Simulation summary

With harmonic transition-state theory on optB88-vdW//rev-vdW-DF2, we obtain for the elementary step CCHCHC(O)CHC* + * → CCHC(O)CHCC* + H* on Mo(110) (remark: the same calculation in rev-vdW-DF2 missed its lab check on barriers) a base-10 logarithm of the forward reaction rate constant in s⁻¹ at 200 °C of 4.7, a base-10 logarithm of the forward reaction rate constant in s⁻¹ at 300 °C of 6.2, a base-10 logarithm of the forward reaction rate constant in s⁻¹ at 400 °C of 7.3 and a log10 kb (s⁻¹ per site, unit coverages) at 300 °C of 4.9. Calculations on the splitting of N2H4* into 2 NH2* on the ruthenium (0001) facet bearing an acetylacetonate (acac) adlayer of 2.5 ligands per nm² (1.59 nm² cell, acac: acetylacetonate) with harmonic transition-state theory on rev-vdW-DF2 (remark: this method missed its lab check on clean surfaces' barriers) yield a base-10 logarithm of the forward reaction rate constant in s⁻¹ at 200 °C of 7.0, a base-10 logarithm of the forward reaction rate constant in s⁻¹ at 300 °C of 8.1, a base-10 logarithm of the forward reaction rate constant in s⁻¹ at 400 °C of 9.0 and a log10 kb (s⁻¹ per site, unit coverages) at 300 °C of -2.4. With harmonic transition-state theory on optB88-vdW//rev-vdW-DF2, we obtain for the elementary step cyclo[CCCH2CHCHCCHCH]* + O* -> cyclo[CCCHCHCCHCHCH]* + OH* on the Rh(111) surface (remark: the same calculation in rev-vdW-DF2 missed its lab check on barriers) a log10 of the forward rate constant in site⁻¹ s⁻¹ at 200 °C and unit coverages of 1.9, a log10 of the forward rate constant in site⁻¹ s⁻¹ at 300 °C and unit coverages of 3.9, a log10 of the forward rate constant in site⁻¹ s⁻¹ at 400 °C and unit coverages of 5.4 and a log10 kb (s⁻¹ per site, unit coverages) at 300 °C of 3.0. Calculations on the reaction Mo(CH3C(CH2)(CH3)N)((CH3)3CN)* → Mo((CH3)3CN)* + CH3C(CH2)(CH3)N* on Si-terminated hexagonal MoSi2(10-11) with harmonic transition-state theory on optB88-vdW//rev-vdW-DF2 (remark: the same calculation in rev-vdW-DF2 missed its lab check on barriers; the saddle has no imaginary mode on a rigid slab) yield a base-10 logarithm of the forward reaction rate constant in s⁻¹ at 200 °C of 0.9, a base-10 logarithm of the forward reaction rate constant in s⁻¹ at 300 °C of 3.1, a base-10 logarithm of the forward reaction rate constant in s⁻¹ at 400 °C of 4.6 and a log10 kb (s⁻¹ per site, unit coverages) at 300 °C of 3.9.